Crystal, Case, Method, Remark, Standard free energy change ΔG° at 25 °C [kJ mol⁻¹]
"aqueous conversion of [Mn(C2H7NO)(H2O)4]²⁺ (octahedral, sextet, ligand bound by 1 alcohol OH and 1 amine N, protonated at coordinated alcohol O) to [Mn(C2H7NO)(H2O)3]²⁺ (trigonal bipyramidal, sextet, ligand bound by 1 alcohol OH and 1 amine N, protonated at coordinated alcohol O)", "balanced by liquid water; ligand, in any protonation state: ethanolamine", ωB97M-V/SMD//B3LYP-D4 with no outer waters, not checked against measurements, 15.7
"reaction [MoO2F2(H2O)2] (distorted octahedral, S = 0) → [MoO2F2(H2O)] (trigonal bipyramidal, S = 0) in water", balanced by liquid water, PBE0-D3(BJ)/SMD//B3LYP-D4 with no outer waters, not checked against measurements, 10.2
"the aqueous conversion of [Cu(CH2N5)(H2O)5]⁺ (octahedral, doublet, ligand bound by 1 ring N) to [Cu(CH2N5)(H2O)4]⁺ (square pyramidal, doublet, ligand bound by 1 ring N)", "balanced by liquid water; ligand, in any protonation state: 5-aminotetrazolate", LC-ωPBE-D3(BJ)/SMD//B3LYP-D4 with no outer waters, not checked against measurements, -4.4
"the aqueous conversion of [Mg(H2PO4)(H2O)5]⁺ (octahedral, singlet, ligand bound by 1 phosphoryl O, protonated at phosphoryl O ×2) to [Mg(H2PO4)(H2O)4]⁺ (trigonal bipyramidal, singlet, ligand bound by 1 phosphoryl O, protonated at phosphoryl O ×2)", "balanced by liquid water; ligand, in any protonation state: phosphate", LC-ωPBE-D3(BJ)/SMD//B3LYP-D4 with no outer waters, not checked against measurements, 9.7
"aqueous conversion of [Ca(NH3)(H2O)7]²⁺ (square antiprismatic, singlet) to [Ca(NH3)(H2O)6]²⁺ (capped octahedral, singlet)", balanced by liquid water, LC-ωPBE-D3(BJ)/SMD//B3LYP-D4 with no outer waters, not checked against measurements, -1.6
"the aqueous conversion of [Cu(C5H7O2)(H2O)4]⁺ (octahedral, doublet, ligand bound by 2 carbonyl O) to [Cu(C5H7O2)(H2O)3]⁺ (square pyramidal, doublet, ligand bound by 2 carbonyl O)", "balanced by liquid water; ligand, in any protonation state: acetylacetonate", PBE0-D3(BJ)/SMD//B3LYP-D4 with no outer waters, not checked against measurements, -5.8
"the aqueous conversion of [As(C6H4O2)(OH)] (trigonal pyramidal, singlet, ligand bound by 2 phenolic O) to [As(C6H5O2)(OH)2] (trigonal pyramidal, singlet, ligand bound by 1 phenolic O, protonated at phenolic O)", "balanced by liquid water; ligand, in any protonation state: catecholate", PBE0-D3(BJ)/SMD//B3LYP-D4 with no outer waters, not checked against measurements, 20.7
"aqueous conversion of [In(C7H6N2)(OH)(H2O)4]²⁺ (octahedral, singlet, ligand bound by 1 ring N, protonated at ring N) to [In(C7H6N2)(OH)(H2O)3]²⁺ (trigonal bipyramidal, singlet, ligand bound by 1 ring N, protonated at ring N)", "balanced by liquid water; ligand, in any protonation state: benzimidazole", PBE0-D3(BJ)/SMD//B3LYP-D4 with no outer waters, not checked against measurements, 13.8